Formula, Space group, System, Method, Remark, Result
CoSi2, Fm-3m, "fluorite-type structure, in uniaxial strain normal to (110), lateral lattice held", r2SCAN, not checked against measurements; approximate; only a few wavevectors were tested, "ideal strength (true stress, limited by elastic instability) 29.2 GPa; engineering strain at which the crystal first becomes unstable in tension 13.5 %"
Rh, Fm-3m, "in uniaxial strain normal to (111), lateral lattice held", r2SCAN, "not checked against measurements; run without spin, though a magnetic state lies lower at the highest stress; approximate; only a few wavevectors were tested", "ideal strength (true stress, limited by phonon instability) 33.4 GPa; engineering strain at which the crystal first becomes unstable in tension 9.7 %"
intermetallic RuAl, "Pm3̄m, cubic", in hydrostatic tension, r2SCAN, "not checked against measurements; run without spin, though a magnetic state lies lower at the highest stress; approximate; only a few wavevectors were tested", "ideal strength (true stress, limited by phonon instability) 35.2 GPa; mean linear strain ε_eng at first instability 11.8 %"
lithium tantalum oxide (LiTaO₃), "R3c, rhombohedral", "LiNbO3-type structure, in compression along [0001], other stresses relaxed", r2SCAN, not checked against measurements; approximate; only a few wavevectors were tested, "ideal strength (true stress, limited by elastic instability) 31.3 GPa; nominal compressive strain at the onset of instability 13.2 %"
Al, "Fm3̄m, cubic", "in shear on (001) along [100], other stresses relaxed", r2SCAN, not checked against measurements; approximate; only a few wavevectors were tested, "ideal strength (true stress, limited by elastic instability) 5.88 GPa; engineering shear strain at the onset of instability 17.0 %"
MoSi2, I4/mmm, "C11b structure, in tension along [111], other stresses relaxed", r2SCAN, not checked against measurements; approximate; only a few wavevectors were tested, "ideal strength (true stress, limited by phonon instability) 37.0 GPa; engineering strain at which the crystal first becomes unstable in tension 12.1 %"
Ir, "Fm3̄m, cubic", "under a constant hydrostatic pressure of 8 GPa, in tension along [100], other stresses relaxed, stress and strain counted from the hydrostatic state", r2SCAN, not checked against measurements; approximate; only a few wavevectors were tested, "ideal strength (true stress, limited by phonon instability) 45.4 GPa; engineering strain at which the crystal first becomes unstable in tension 11.3 %"
titanium silicide (TiSi₂), "Fddd, orthorhombic", "C54 structure, axes b < a < c, in uniaxial strain normal to (001), lateral lattice held", r2SCAN, not checked against measurements; approximate; only a few wavevectors were tested, "ideal strength (true stress, limited by elastic instability) 25.0 GPa; engineering strain at which the crystal first becomes unstable in tension 9.1 %"
Ta, Im-3m, "in compression along [111], other stresses relaxed", r2SCAN, not checked against measurements; approximate; only a few wavevectors were tested, "ideal strength (true stress, limited by phonon instability) 20.3 GPa; nominal compressive strain at the onset of instability 9.4 %"